First-principles data

Q: What does r²SCAN with half a core hole give for an O atom (of a hydroxyl; neighbours In at 2.17 Å (which has 6 O), In at 2.19 Å (6 O), In at 2.24 Å (6 O); H at 1.013 Å; 1.01 Å from the defect) at interstitial H (charge +1; as a hydroxyl; nearest metals In at 2.4 Å, In at 2.6 Å, In at 2.7 Å, In at 2.7 Å and Ga at 2.9 Å) in amorphous In-Ga oxide (In:Ga = 2:1) (remark: such values missed their lab check; a learned potential made the glass)?
A: The E_onset(with defect) − E_onset(without defect) for the same atom's O K-edge absorption is 2.04 eV and the O K-edge XAS centroid shift vs. the same atom in the defect-free structure is 1.49 eV.

Q: What does r²SCAN with a full core hole give for an O atom (of a hydroxyl; neighbours Ga at 1.81 Å (which has 4 O), Zn at 1.98 Å (4 O); H at 0.966 Å; 0.97 Å from the defect) at interstitial H (charge +1; as a hydroxyl; nearest metals Ga at 2.4 Å, Zn at 2.6 Å, Ga at 3.2 Å, In at 3.2 Å and Ga at 3.4 Å) in low-density a-InGaZnO₄ (ρ = 4.75 g/cm³) (remark: such values missed their lab check; a learned potential made the glass; includes a lasting rearrangement of the glass)?
A: The E_onset(with defect) − E_onset(without defect) for the same atom's O K-edge absorption is 2.19 eV and the O K-edge XAS centroid shift vs. the same atom in the defect-free structure is 0.93 eV.

Q: What does r²SCAN with a full core hole give for an O atom (of a hydroxyl; neighbours Zn at 1.97 Å (which has 4 O), Zn at 1.98 Å (4 O), Zn at 2.46 Å (5 O); H at 0.971 Å; 0.97 Å from the defect) at interstitial H (charge +1; as a hydroxyl; nearest metals Zn at 2.3 Å, Zn at 2.3 Å, Zn at 2.5 Å, Zn at 2.6 Å and Zn at 2.6 Å) in amorphous oxide of Ga and Zn in the atomic ratio 1:5 (remark: such values missed their lab check; a learned potential made the glass)?
A: The E_onset(with defect) − E_onset(without defect) for the same atom's O K-edge absorption is 1.52 eV and the O K-edge XAS centroid shift vs. the same atom in the defect-free structure is 0.82 eV.